| compound | system | functional | result |
|---|---|---|---|
| 3R-MoS2 | W at an interstitial site | r2SCAN+rVV10 | nearest-neighbor W-S distance (charge state +2) 2.33 angstrom; nearest-neighbor W-S distance (charge state +1) 2.33 angstrom |
| zinc-blende CdS | W at an interstitial site | DFT-r2SCAN | nearest-neighbor W-S distance (charge state +4) 2.33 angstrom; nearest-neighbor W-S distance (charge state +2) 2.32 angstrom; nearest-neighbor W-S distance (charge state +1) 2.37 angstrom |